Computed values

Formula  Symmetry  Method  Reflectance at 450 nm [%]  Reflectance at 550 nm [%]  Reflectance at 633 nm [%]  Reflectance at 650 nm [%]
CaMgRu2Ge2  P4mm  r2SCAN meta-GGA  40  46  49  49